DFT results

amorphous multicomponent oxide with In, Ga and Zn cations in a mole ratio of 2:3:1, O atom (bonded to 1 In and 2 Ga; to 1 In and 3 Ga without the defect; 3.68 Å from the defect) at an O vacancy holding two H (charge +2; as one H on metal and a hydroxyl; the missing O was bonded to 2 In and 2 Ga; nearest metals Ga at 1.9 Å, Ga at 2.4 Å, In at 2.5 Å, In at 3.0 Å and In at 3.4 Å) by LAK on r2SCAN geometries (remark: such values missed their lab check; a learned potential made the glass) -> ¹⁷O quadrupole coupling C_Q (eQV_zz/h) 4.74 MHz
amorphous multicomponent oxide with In, Ga and Zn cations in a mole ratio of 1:2:1, O atom (bonded to 2 In and 2 Ga; 3.06 Å from the defect) at interstitial H (charge +1; as a hydroxyl; nearest metals Ga at 2.5 Å, Ga at 2.5 Å, Zn at 2.9 Å, In at 3.0 Å and In at 4.0 Å) by HSE06 on r2SCAN geometries (remark: such values missed their lab check; a learned potential made the glass; includes a lasting rearrangement of the glass) -> ¹⁷O quadrupole coupling C_Q (eQV_zz/h) -3.02 MHz
amorphous In-Zn-O with In:Zn = 5:1, O atom (bonded to 4 In; 3.37 Å from the defect) at an O vacancy (charge +2; the missing O was bonded to 4 In; nearest metals In at 2.1 Å, In at 2.4 Å, In at 2.6 Å, In at 3.1 Å and In at 3.1 Å) by HSE06 on r2SCAN geometries (remark: such values missed their lab check; a learned potential made the glass) -> ¹⁷O quadrupole coupling C_Q (eQV_zz/h) -2.23 MHz
amorphous Ga-Zn-O with Ga:Zn = 5:1, O atom (bonded to 3 Ga; 3.02 Å from the defect) (the higher in coupling of 2 such) at an O vacancy with one H 2.0 Å away (charge -1; as H on metal; the missing O was bonded to 3 Ga; the metals nearest to the vacant site are Ga at 1.2 Å, Ga at 1.5 Å, Ga at 2.9 Å, Ga at 3.3 Å and Ga at 3.5 Å) by LAK on r2SCAN geometries (remark: such values missed their lab check; a learned potential made the glass; metals trap two of the electrons; includes a lasting rearrangement of the glass) -> ¹⁷O quadrupole coupling C_Q (eQV_zz/h) 5.78 MHz
amorphous In-Ga-O with In:Ga = 2:1, O atom (of a hydroxyl; neighbours In at 2.13 Å (which has 5 O), In at 2.14 Å (6 O); H at 0.977 Å; 0.98 Å from the defect) at interstitial H (charge +1; as a hydroxyl; nearest metals In at 2.6 Å, In at 2.8 Å, In at 2.8 Å, Ga at 3.3 Å and In at 3.6 Å) by DFT-r2SCAN (remark: such values missed their lab check; a learned potential made the glass) -> ¹⁷O quadrupole coupling C_Q (eQV_zz/h) 7.32 MHz, ηQ 0.56
amorphous Ga-Zn-O with Ga:Zn = 2:1, O atom (bonded to 3 Ga and 1 Zn at 1.84 to 2.37 Å), quenched sample no. 3, free of defects by r2SCAN with semicore states (remark: such values missed their lab check; a learned potential made the glass) -> ¹⁷O quadrupole coupling C_Q (eQV_zz/h) 5.04 MHz
amorphous In-Ga-Zn oxide (In:Ga:Zn = 3:2:1), O atom (bonded to 1 In and 2 Ga; 1.69 Å from the defect) at interstitial H (charge +1; as a hydroxyl; nearest metals Ga at 2.5 Å, In at 2.6 Å, Ga at 2.6 Å, In at 2.7 Å and In at 2.8 Å) by DFT-r2SCAN (remark: such values missed their lab check; a learned potential made the glass) -> ¹⁷O quadrupole coupling C_Q (eQV_zz/h) 3.93 MHz, ηQ 0.76
amorphous In-Ga oxide (In:Ga = 1:2), O atom (bonded to 3 Ga at 1.89 to 1.96 Å), defect-free, quenched sample 8 by r2SCAN with semicore states (remark: such values missed their lab check; a learned potential made the glass) -> ¹⁷O quadrupole coupling C_Q (eQV_zz/h) 4.17 MHz
amorphous multicomponent oxide with In, Ga and Zn cations in a mole ratio of 3:1:2, O atom (bonded to 2 In and 2 Zn; 3.37 Å from the defect) at interstitial H (charge -1; as a hydroxyl; nearest metals In at 2.5 Å, In at 2.6 Å, Zn at 2.6 Å, Zn at 2.7 Å and Zn at 2.7 Å) by DFT-r2SCAN (remark: such values missed their lab check; a learned potential made the glass; metals trap two of the electrons, and in HSE06 such forms are almost never as stable as charge +1; includes a lasting rearrangement of the glass) -> ¹⁷O quadrupole coupling C_Q (eQV_zz/h) -2.04 MHz, ηQ 0.86
amorphous multicomponent oxide with In, Ga and Zn cations in a mole ratio of 3:1:1, O atom (bonded to 2 In and 2 Zn; 2.61 Å from the defect) at interstitial H (charge -1; as a hydroxyl; nearest metals Zn at 2.3 Å, In at 2.5 Å, Zn at 2.5 Å, In at 2.7 Å and In at 3.0 Å) by HSE06 on r2SCAN geometries (remark: such values missed their lab check; a learned potential made the glass; metals trap two of the electrons, and in HSE06 such forms are almost never as stable as charge +1) -> ¹⁷O quadrupole coupling C_Q (eQV_zz/h) 2.90 MHz
amorphous In-Zn-O with In:Zn = 1:2, O atom (bonded to 2 In and 2 Zn at 2.00 to 2.17 Å), quenched sample no. 4, free of defects by LAK on r2SCAN geometries (remark: such values missed their lab check; a learned potential made the glass) -> ¹⁷O quadrupole coupling C_Q (eQV_zz/h) -3.75 MHz
amorphous InGaZnO4 with a low mass density of 4.75 g cm⁻³, O atom (bonded to 2 In and 1 Ga; 3.86 Å from the defect) at an O vacancy (charge +2; the missing O was bonded to 2 In and 1 Ga; nearest metals Ga at 2.1 Å, In at 2.3 Å, In at 3.2 Å, In at 3.2 Å and Zn at 4.0 Å) by DFT-r2SCAN (remark: such values missed their lab check; a learned potential made the glass; includes a lasting rearrangement of the glass) -> ¹⁷O quadrupole coupling C_Q (eQV_zz/h) 3.85 MHz, ηQ 0.56
amorphous multicomponent oxide with In, Ga and Zn cations in a mole ratio of 1:1:2, O atom (bonded to 1 Ga and 3 Zn; 2.50 Å from the defect) at an O vacancy with one H 2.2 Å away (charge -1; as H on metal; the missing O was bonded to 2 Ga and 1 Zn; the metals nearest to the vacant site are Ga at 1.6 Å, Zn at 1.7 Å, Ga at 2.7 Å, Zn at 3.1 Å and Zn at 3.2 Å) by HSE06 on r2SCAN geometries (remark: such values missed their lab check; a learned potential made the glass; metals trap two of the electrons, and in HSE06 such forms are almost never as stable as charge +1; includes a lasting rearrangement of the glass) -> ¹⁷O quadrupole coupling C_Q (eQV_zz/h) -2.07 MHz
amorphous In-Zn-O with In:Zn = 1:3, O atom (bonded to 2 In and 2 Zn at 1.89 to 2.43 Å), quenched sample no. 7, free of defects by LAK on r2SCAN geometries (remark: such values missed their lab check; a learned potential made the glass) -> ¹⁷O quadrupole coupling C_Q (eQV_zz/h) 3.25 MHz
amorphous In-Ga-O with In:Ga = 3:1, O atom (bonded to 1 In and 2 Ga at 1.83 to 2.09 Å), quenched sample no. 7, free of defects by LAK on r2SCAN geometries (remark: such values missed their lab check; a learned potential made the glass) -> ¹⁷O quadrupole coupling C_Q (eQV_zz/h) 4.79 MHz
amorphous In-Ga-O with In:Ga = 1:5, O atom (bonded to 3 Ga; 2.77 Å from the defect) at an O vacancy holding one H (charge +1; as H on metal; the missing O was bonded to 3 Ga; nearest metals Ga at 1.7 Å, Ga at 2.1 Å, Ga at 2.2 Å, Ga at 3.4 Å and Ga at 3.6 Å) by LAK on r2SCAN geometries (remark: such values missed their lab check; a learned potential made the glass; the structure isn't a minimum in HSE06) -> ¹⁷O quadrupole coupling C_Q (eQV_zz/h) 4.84 MHz
amorphous multicomponent oxide with In, Ga and Zn cations in a mole ratio of 2:1:1, O atom (bonded to 1 In and 2 Ga; 2.72 Å from the defect) at an O vacancy with one H 3.4 Å away (charge -1; as H on metal; the missing O was bonded to 3 In and 1 Zn; the metals nearest to the vacant site are Ga at 1.6 Å, In at 1.7 Å, In at 2.4 Å, Zn at 3.0 Å and In at 3.6 Å) by DFT-r2SCAN (remark: such values missed their lab check; a learned potential made the glass; metals trap two of the electrons, and in HSE06 such forms are almost never as stable as charge +1) -> ¹⁷O quadrupole coupling C_Q (eQV_zz/h) 4.72 MHz, ηQ 0.57
amorphous In-Ga-Zn oxide (In:Ga:Zn = 1:4:1), O atom (bonded to 2 Ga and 1 Zn at 1.81 to 1.98 Å), defect-free, quenched sample 3 by r2SCAN with semicore states (remark: such values missed their lab check; a learned potential made the glass) -> ¹⁷O quadrupole coupling C_Q (eQV_zz/h) 5.28 MHz
amorphous Ga-Zn-O with Ga:Zn = 1:1, O atom (bonded to 1 Ga and 2 Zn; to 1 Ga and 3 Zn without the defect; 3.33 Å from the defect) at interstitial H (charge -1; as a hydroxyl; nearest metals Zn at 2.5 Å, Ga at 2.6 Å, Ga at 2.6 Å, Zn at 2.7 Å and Zn at 2.9 Å) by LAK on r2SCAN geometries (remark: such values missed their lab check; a learned potential made the glass; metals trap two of the electrons) -> ¹⁷O quadrupole coupling C_Q (eQV_zz/h) 4.26 MHz
amorphous In2O3, O atom (bonded to 3 In; 2.95 Å from the defect) at two interstitial H from a split H2 (charge 0; as one H on metal and a hydroxyl; the metals nearest to either H are In at 1.7 Å, In at 2.7 Å, In at 2.8 Å, In at 2.9 Å and In at 3.2 Å) by HSE06 on r2SCAN geometries (remark: such values missed their lab check; a learned potential made the glass; includes a lasting rearrangement of the glass) -> ¹⁷O quadrupole coupling C_Q (eQV_zz/h) 4.73 MHz
amorphous multicomponent oxide with In, Ga and Zn cations in a mole ratio of 2:1:3, O atom (bonded to 1 Ga and 3 Zn at 1.85 to 2.06 Å), quenched sample no. 3, free of defects by r2SCAN with semicore states (remark: such values missed their lab check; a learned potential made the glass) -> ¹⁷O quadrupole coupling C_Q (eQV_zz/h) -2.88 MHz
amorphous In-Zn oxide (In:Zn = 1:1), O atom (bonded to 4 In; 2.53 Å from the defect) at interstitial H (charge -1; as H on metal; nearest metals In at 1.9 Å, In at 2.0 Å, In at 2.6 Å, In at 3.2 Å and In at 3.5 Å) by LAK on r2SCAN geometries (remark: such values missed their lab check; a learned potential made the glass; usually not the lowest form at this charge; the sign means little, as η is near 1) -> ¹⁷O quadrupole coupling C_Q (eQV_zz/h) -2.05 MHz
amorphous In-Ga-Zn oxide (In:Ga:Zn = 2:1:2), O atom (bonded to 1 In, 1 Ga and 2 Zn; 3.09 Å from the defect) at an O vacancy holding one H (charge -1; as H on metal; the missing O was bonded to 2 In and 1 Ga; nearest metals Ga at 1.6 Å, In at 1.6 Å, In at 2.8 Å, Ga at 3.2 Å and Zn at 3.5 Å) by DFT-r2SCAN (remark: such values missed their lab check; a learned potential made the glass; it may ionize in a larger cell; metals trap two of the electrons, and in HSE06 such forms are almost never as stable as charge +1; the sign means little, as η is near 1) -> ¹⁷O quadrupole coupling C_Q (eQV_zz/h) -1.62 MHz, ηQ 0.93
amorphous multicomponent oxide with In, Ga and Zn cations in a mole ratio of 4:1:1, O atom (bonded to 2 Ga and 1 Zn; 3.08 Å from the defect) at an O vacancy holding one H (charge -1; as H on metal; the missing O was bonded to 1 In and 2 Ga; nearest metals Ga at 1.6 Å, In at 1.7 Å, Ga at 2.1 Å, In at 3.5 Å and In at 3.6 Å) by DFT-r2SCAN (remark: such values missed their lab check; a learned potential made the glass; it may ionize in a larger cell; metals trap two of the electrons, and in HSE06 such forms are almost never as stable as charge +1) -> ¹⁷O quadrupole coupling C_Q (eQV_zz/h) 5.17 MHz, ηQ 0.17